Formula; Space group; Case; Functional; Result; observed
In3Ga2N3As2; Imm2; -; PBEsol; "crystal density 6.306 g/cm3; average nearest-neighbour interatomic distance 2.210 angstrom; unit cell dimension a 3.637 angstrom; b lattice parameter 3.758 angstrom; cell length c 26.04 angstrom; N-site bond length averaged over the 4 nearest neighbours 2.120 angstrom"; -
Pb3Zr2S7; I4/mmm; -; PBEsol; "crystal density 5.823 g/cm3; average nearest-neighbour interatomic distance 2.598 angstrom; unit cell dimension a 4.942 angstrom; cell length c 24.02 angstrom; average first-shell bond length around the S site 2.482 angstrom"; -
D022 titanium trialuminide; I4/mmm, No. 139; -; r2SCAN; "crystal density 3.422 g/cm3; average nearest-neighbour interatomic distance 2.702 angstrom; unit cell dimension a 3.821 angstrom; cell length c 8.562 angstrom; minimum nearest-neighbour distance for Al 2.702 angstrom"; density 3.4 g/cm³, a = 3.844, c = 8.596 Å (D0_22)
Ag2InGe; Fm-3m, No. 225; -; PBEsol; "crystal density 8.833 g/cm3; average nearest-neighbour interatomic distance 2.909 angstrom; unit cell dimension a 6.718 angstrom; Ag-site bond length averaged over the 8 nearest neighbours 2.909 angstrom"; -
Hf2Au; I4/mmm, No. 139; -; PBEsol; "crystal density 15.54 g/cm3; average nearest-neighbour interatomic distance 2.935 angstrom; unit cell dimension a 3.206 angstrom; cell length c 11.52 angstrom; Au-site bond length averaged over the 12 nearest neighbours 3.026 angstrom"; a = 3.231, c = 11.606 Å (C11b)
CoCuAl2; P2/m, No. 10; -; PBEsol; "crystal density 5.865 g/cm3; average nearest-neighbour interatomic distance 2.512 angstrom; unit cell dimension a 4.210 angstrom; b lattice parameter 2.743 angstrom; cell length c 4.626 angstrom; β angle of the conventional unit cell 110.8 deg"; -
PtTe2 (platinum ditelluride); P-3m1, No. 164; -; PBE+D3(BJ); "crystal density 10.36 g/cm3; average nearest-neighbour interatomic distance 2.705 angstrom; unit cell dimension a 4.050 angstrom; cell length c 5.080 angstrom; Pt-site bond length averaged over the 6 nearest neighbours 2.705 angstrom"; density 10.16 g/cm³ (moncheite), a = 4.01, c = 5.2 Å (CdI2 type (C6))
ordered Mg0.25Zn0.75O; P-43m, No. 215; +1.5% uniaxial deformation along [001]; PBE; "crystal density 4.778 g/cm3; average nearest-neighbour interatomic distance 1.994 angstrom; shortest bond length from Zn to its first coordination sphere 2.008 angstrom; longest Zn–X distance (X = first-shell neighbor) 2.008 angstrom; average transverse strain -0.634 %"; -
Sr6CN2S; P4/mmm; -; PBEsol; "crystal density 4.044 g/cm3; average nearest-neighbour interatomic distance 2.676 angstrom; unit cell dimension a 4.950 angstrom; cell length c 10.02 angstrom; S-site bond length averaged over the 12 nearest neighbours 3.645 angstrom"; -
Cs2FeAsI; Ima2, No. 46; -; LDA; "crystal density 5.052 g/cm3; average nearest-neighbour interatomic distance 2.814 angstrom; unit cell dimension a 6.142 angstrom; b lattice parameter 14.22 angstrom; cell length c 7.882 angstrom; Fe-site bond length averaged over the 2 nearest neighbours 2.279 angstrom"; -
RuRhNi; P3m1; -; PBE; "crystal density 11.12 g/cm3; average nearest-neighbour interatomic distance 2.594 angstrom; unit cell dimension a 2.664 angstrom; cell length c 6.383 angstrom; Rh-site bond length averaged over the 12 nearest neighbours 2.658 angstrom"; -
CdCuO2; R3m, No. 160; -; PBE; "crystal density 6.069 g/cm3; average nearest-neighbour interatomic distance 2.039 angstrom; unit cell dimension a 3.406 angstrom; cell length c 16.99 angstrom; Cu-site bond length averaged over the 4 nearest neighbours 2.015 angstrom"; -
O3-sodium cobalt oxide; -; -; PBEsol; "crystal density 5.099 g/cm3; average nearest-neighbour interatomic distance 2.023 angstrom; unit cell dimension a 2.891 angstrom; cell length c 15.38 angstrom; Na-site bond length averaged over the 6 nearest neighbours 2.314 angstrom"; a = 2.88, c = 15.58 Å (rhombohedral, ABCABC oxygen packing, powder)
ScBAs2; Amm2, No. 38; -; PBEsol; "crystal density 4.923 g/cm3; average nearest-neighbour interatomic distance 2.147 angstrom; unit cell dimension a 17.76 angstrom; b lattice parameter 5.588 angstrom; cell length c 5.591 angstrom; average first-shell bond length around the As site 2.012 angstrom"; -
CdIn4As4Se; R3m, No. 160; -; PBE; "crystal density 5.319 g/cm3; average nearest-neighbour interatomic distance 2.663 angstrom; unit cell dimension a 4.377 angstrom; cell length c 53.66 angstrom; Se-site bond length averaged over the 4 nearest neighbours 2.709 angstrom"; -
AuInSeTe; R3m, No. 160; -; PBEsol; "crystal density 7.276 g/cm3; average nearest-neighbour interatomic distance 2.627 angstrom; unit cell dimension a 4.387 angstrom; cell length c 21.30 angstrom; average first-shell bond length around the In site 2.567 angstrom"; -
ordered MgHf0.5Zr0.5O3; Fm-3m, No. 225; -; r2SCAN; "crystal density 5.110 g/cm3; average nearest-neighbour interatomic distance 2.199 angstrom; unit cell dimension a 8.136 angstrom; Mg-site bond length averaged over the 12 nearest neighbours 2.877 angstrom"; -
BaSnZr2O6; P4/mmm; -; PBEsol; "crystal density 6.183 g/cm3; average nearest-neighbour interatomic distance 2.244 angstrom; unit cell dimension a 4.157 angstrom; cell length c 8.308 angstrom; Ba-site bond length averaged over the 12 nearest neighbours 2.945 angstrom"; -
AgIn4; I4/mmm, No. 139; -; r2SCAN; "crystal density 7.865 g/cm3; average nearest-neighbour interatomic distance 3.114 angstrom; unit cell dimension a 3.257 angstrom; cell length c 22.58 angstrom; Ag-site bond length averaged over the 12 nearest neighbours 3.098 angstrom"; -
Pt3S2Se4; Cm, No. 8; -; PBE+D3(BJ); "crystal density 9.421 g/cm3; average nearest-neighbour interatomic distance 2.461 angstrom; unit cell dimension a 11.48 angstrom; b lattice parameter 3.708 angstrom; cell length c 7.998 angstrom; β angle of the conventional unit cell 92.64 deg"; -
Sc4GeO8; C2/m, No. 12; -; PBEsol; "crystal density 4.088 g/cm3; average nearest-neighbour interatomic distance 1.969 angstrom; unit cell dimension a 12.16 angstrom; b lattice parameter 3.091 angstrom; cell length c 9.891 angstrom; β angle of the conventional unit cell 123.8 deg"; -
Y3Ga2N5; R-3m, No. 166; -; PBE; "crystal density 6.183 g/cm3; average nearest-neighbour interatomic distance 2.323 angstrom; unit cell dimension a 3.334 angstrom; cell length c 39.85 angstrom; Y-site bond length averaged over the 6 nearest neighbours 2.394 angstrom"; -
cubic potassium borohydride; F-43m, No. 216; +1% uniaxial deformation along [110]; PBE; "crystal density 1.181 g/cm3; average nearest-neighbour interatomic distance 1.496 angstrom; shortest bond length from B to its first coordination sphere 1.230 angstrom; longest B–X distance (X = first-shell neighbor) 1.230 angstrom; average transverse strain -0.254 %"; unstrained KBH4 (cubic, F-43m): density 1.178 g/cm³
FeNiAgPb; P4mm, No. 99; -; PBEsol; "crystal density 11.33 g/cm3; average nearest-neighbour interatomic distance 2.689 angstrom; unit cell dimension a 3.250 angstrom; cell length c 5.965 angstrom; Ag-site bond length averaged over the 8 nearest neighbours 2.668 angstrom"; -